formula & case & functional & remark & result \\
\hline
the reaction CH3C(CH)O* → CH3CCH* + O* on Al-terminated NiAl(100) & - & RPBE//rev-vdW-DF2 & not checked against measurements & reaction energy (each species adsorbed separately) -0.67 eV \\
the reaction RuO(cymene)* → RuO* + cymene* on Ru(10-11) & cymene: p-cymene & r2SCAN+rVV10//rev-vdW-DF2 & this method puts whole depositions too far uphill; an adsorbate's ring lies on the surface, and has nearly left its metal & reaction energy (each species adsorbed separately) -0.36 eV \\
α-quartz SiO2(0001) at a coverage of 9.7 F nm⁻² & etch step (*O)2SiF2 + HF(g) + NH3(g) → (*O)SiF3 + *OH + NH3(g) (HF breaking the Si-O back bond, with NH3 as the proton's relay), 1.44 nm² cell & r2SCAN+rVV10 & not checked against measurements & reaction energy (from the separated reactants to the separated products) -0.11 eV; reaction energy (from the separated reactants to the separated products, at the best site found) -0.44 eV; reaction energy (from the separated reactants to the adsorbed products, before desorption) -0.89 eV \\
loss of one H atom from adsorbed CH3CH2I to the Ir(111) surface, leaving CH2CH2I* and H*, at a CO precoverage of 7.8 per nm² & 1.03 nm² cell & optB88-vdW//rev-vdW-DF2 & not checked against measurements; the layer rearranges into a higher form than its reference, and a lower one may exist & reaction energy (each species adsorbed separately) 0.74 eV \\
N2H4(a) → NH2NH(a) + H(a) on the Mo(321) surface with a preadsorbed iodine density of 6.3 atoms/nm² & 1.11 nm² cell & rev-vdW-DF2 & not checked against measurements & reaction energy (each species adsorbed separately) -0.79 eV \\
reaction Ni(EtCp)* → Ni* + (EtCp)* on Al-terminated Ni2Al3(10-11) & - & r2SCAN+rVV10//rev-vdW-DF2 & this method puts whole depositions too far uphill & reaction energy (each species adsorbed separately) 1.13 eV \\
dissociation of SiH2F2* into SiH2F* and F* on the Si-terminated HfSi(210) surface (lattice parameters b < c < a) & - & r2SCAN+rVV10//rev-vdW-DF2 & not checked against measurements & reaction energy (each species adsorbed separately) 0.01 eV \\
glassy Si4O5N2 & reaction Si-N + HBr → Si-Br + H-N of one molecule with one Si-N bond, at one 1.62 Å bond picked for a low transition state, with the attacked Si bonded to 4 N, and the leaving N to 2 Si at an angle of 142° to the bond & r2SCAN+rVV10 & this method missed its lab check on reaction energies; a learned potential made the glass; the attacked bond doesn't fully break & reaction energy (from the free gas and the empty glass, negative if favourable) -0.72 eV \\
CH3NCCH2(ads) → CH2CNCH2(ads) + H(ads) on Al/Cu-terminated η2-CuAl(001) in the b < c < a axis setting & - & RPBE//rev-vdW-DF2 & not checked against measurements & reaction energy (each species adsorbed separately) 0.73 eV \\
CH3CHO(ads) → CH3CO(ads) + H(ads) on RuAl(110) with mixed Al/Ru termination & - & optB88-vdW//rev-vdW-DF2 & not checked against measurements & reaction energy (each species adsorbed separately) -0.59 eV \\
the reaction Zr(C2H5)I3* → ZrI3* + C2H5* on Al-terminated D023-ZrAl3(110) & - & RPBE//rev-vdW-DF2 & this method puts whole depositions too far uphill & reaction energy (each species adsorbed separately) -0.09 eV \\
wurtzite-phase ZnO(0001) ALD starting surface with 5.6 bridging hydroxyls (OH) per nm² & reaction O-SnI3* + H2O → O-SnI2(OH)* + HI (co-reactant's ligand exchange; following O-H* + SnI4 → O-SnI3* + HI; the grafted Sn is bonded to two O of the surface; one surface proton has also moved), 1.08 nm² cell & RPBE//r2SCAN+rVV10 & not checked against measurements; other bonds change too; the polar slab has an unscreened field & reaction energy (from the separated reactants to the separated products) 1.21 eV; reaction energy (from the separated reactants to the adsorbed products, before desorption) 1.25 eV; desorption energy of the gaseous product -0.04 eV \\
Ge(100)-2×1 with the dangling bond of every dimer atom saturated by one H & etch step (*Ge)2(*GeH)Ge• + PF5(g) → (*Ge)2(*GeH)GeF + PF4(g) (the dangling bond taking F from PF5), 1.28 nm² cell & r2SCAN+rVV10 & not checked against measurements; other bonds change too & reaction energy (from the separated reactants to the separated products) 0.73 eV; reaction energy (from the separated reactants to the adsorbed products, before desorption) -0.02 eV; desorption energy of the gaseous product 0.75 eV \\
Si3H8* → SiH3SiHSiH3* + H* reaction on tmm-precovered (2.1 tmm/nm²) RuSi(110) of CsCl type with Ru/Si termination & 0.97 nm² cell, tmm: trimethylenemethane & rev-vdW-DF2 & not checked against measurements; an adsorbate has partly split; it may split as it lands; the surface itself rearranges; a bond is so stretched that an adsorbate may be little more than its pieces; the layer rearranges into a higher form than its reference, and a lower one may exist & reaction energy (each species adsorbed separately) 0.51 eV \\
Hf(NH)Br3(ads) → Hf(NH)Br2(ads) + Br(ads) on HfN(100) with mixed Hf/N termination & - & r2SCAN+rVV10//rev-vdW-DF2 & this method puts whole depositions too far uphill & reaction energy (each species adsorbed separately) 0.63 eV \\
reaction RhO(MeCp)* → RhO* + (MeCp)* on Rh(100) & - & RPBE//rev-vdW-DF2 & this method puts whole depositions too far uphill; a bond is so stretched that an adsorbate may be little more than its pieces & reaction energy (each species adsorbed separately) -0.23 eV \\
bare (10-10) surface of GaN & etch step (*N)2(*NH)GaBr → the surface without it + GaBr(g) (GaBr leaving; once the site has reacted with 1 HBr), 0.99 nm² cell & HSE06-D3(BJ)//r2SCAN+rVV10 & not checked against measurements & reaction energy (to the separated products) 7.25 eV; desorption energy of the gaseous product 3.60 eV \\
elementary step Si3H8* ⟶ SiH3SiH2* + SiH3* on CoSi2(111) (Si termination) precovered with 3.6 CO/nm² & 1.12 nm² cell & rev-vdW-DF2 & not checked against measurements; an adsorbed state may be short-lived & reaction energy (each species adsorbed separately) -0.91 eV \\
Mo(NH3)P(PF3)3* → MoP(PF3)3* + NH3* on the Mo/N-terminated β-Mo2N(001) surface & - & r2SCAN+rVV10//rev-vdW-DF2 & this method puts whole depositions too far uphill; the program warned about an electronic state & reaction energy (each species adsorbed separately) -0.98 eV \\
decomposition of surface-bound CH3CH2CH2CH to surface-bound CH3CH2CH2C and hydrogen adatom on Pt(111) & - & optB88-vdW//rev-vdW-DF2 & not checked against measurements & reaction energy (each species adsorbed separately) -0.69 eV \\
Al(C2H5)3* + CuCl* → Al(C2H5)3Cl* + Cu* step on the (101) facet of θ-phase CuAl2 with Al/Cu termination & - & rev-vdW-DF2 & this method puts whole depositions too far uphill & reaction energy (each species adsorbed separately) 0.18 eV \\
*CH3N(CH)CHC(CH2)O decomposition to *CH3NCHC(CH2)O + *CH over the Ni/Si-terminated (010) facet of NiSi (lattice constants b < a < c) & - & r2SCAN+rVV10//rev-vdW-DF2 & not checked against measurements & reaction energy (each species adsorbed separately) -0.87 eV \\
glassy Ta2O5 & reaction Ta-O + HCl → Ta-Cl + H-O of one molecule with one Ta-O bond, at one 1.9 Å bond picked as typical, with the attacked Ta bonded to 6 O, and the leaving O to 2 Ta at an angle of 141° to the bond & r2SCAN+rVV10 & this method missed its lab check on reaction energies; a learned potential made the glass; other bonds change too; the search is unsure in glasses with a metal; the molecule splits at another bond first; the attacked bond doesn't fully break & reaction energy (from the free gas and the empty glass, negative if favourable) 0.99 eV \\
amorphous GeSe & reaction Ge-Se + HF → Ge-F + H-Se of one molecule with one Ge-Se bond, at one 2.37 Å bond picked as typical, with the attacked Ge bonded to 2 Se and 2 Ge, and the leaving Se to 2 Ge at an angle of 107° to the bond & rev-vdW-DF2 on r2SCAN+rVV10 geometries & the same calculation in r2SCAN+rVV10 missed its lab check on reaction energies; a learned potential made the glass & reaction energy (from the free gas and the empty glass, negative if favourable) 0.51 eV \\
glassy TeO2 & reaction Te-O + NH3 → Te-NH2 + H-O of one molecule with one Te-O bond, at one 1.99 Å bond picked as typical, with the attacked Te bonded to 4 O, and the leaving O to 2 Te at an angle of 123° to the bond & PBE0-D3(BJ) on r2SCAN+rVV10 geometries & the same calculation in r2SCAN+rVV10 missed its lab check on reaction energies; a learned potential made the glass; other bonds change too; the attacked bond doesn't fully break & reaction energy (from the free gas and the empty glass, negative if favourable) 0.63 eV \\
otherwise clean Si(001)-2×1 & reaction Br* + H* → HBr(g) (recombinative desorption) at facing atoms of two dimer rows (Si-Br and Ge-H), 2.36 nm² cell & RPBE//r2SCAN+rVV10 & not checked against measurements; a state with two lone dangling bonds may have a lower, spin-polarized form & reaction energy (to the separated products) 1.47 eV \\